compound & system & method & remark & result \\
\hline
β-Si3N4(10-10) with 4.5 NH2/nm² and 4.5 NH/nm² & band of the symmetric N-H stretch of hydrogen-bonded NH2 bonded to Si (2 modes per cell) at the reacting site before the step N-H* + SiMe3(NMe2) → N-SiMe3* + HNMe2, cell area 1.3 nm² & GGA-PBEsol & not checked against measurements & infrared band strength per cell for out-of-plane polarisation 4.2 km/mol \\
OH-terminated α-cristobalite SiO2(101) with 4.9 single Si-OH groups per nm² & band of the Si-O stretch of OH bonded to Ru and Si (one mode per cell) at the reacting site before the step O-Ru(EtCp)* + N2H4 → O-Ru(NHNH2)* + EtCpH (earlier: Ru(EtCp)(dmpd) binds at O-H and loses dmpd as Hdmpd; dmpd = 2,4-dimethylpentadienyl), cell area 1.6 nm² & rev-vdW-DF2 & not checked against measurements & infrared band strength per cell for out-of-plane polarisation 15 km/mol \\
otherwise H-terminated Si(110) & band of the Si-H stretch of SiH bonded to three Si (2 modes per cell) beside the reacting site before the step Ge2H6(g) → GeH3* + GeH3* (at two bonded surface atoms (bare Si and bare Ge)), cell area 1.3 nm² & r2SCAN+rVV10 & not checked against measurements & infrared band strength per cell for out-of-plane polarisation 21 km/mol \\
amorphous InGaZnO4 with a surface OH density of 6.9 nm⁻² & band of the Ga-O stretch of OH bonded to Ga and Mo (one mode per cell) at the reacting site after the step O-H* + MoO2Cl2 → O-MoO2Cl* + HCl, cell area 1.2 nm² & GGA-PBEsol & not checked against measurements; one small patch, and a learned potential made the glass; the product may have lower forms; rough, from few k-points & IR intensity per cell summed over both in-plane directions 110 km/mol \\
clean Ru(0001) & band of the antisymmetric Ru-O stretch of O bonded to three Ru (2 modes per cell) at the reacting site after the step OMe* → O* + CH3* (earlier: OMe is adsorbed alone), cell area 1.0 nm² & GGA-PBEsol & not checked against measurements; the product may have lower forms & infrared band strength per cell for out-of-plane polarisation 0.0 km/mol \\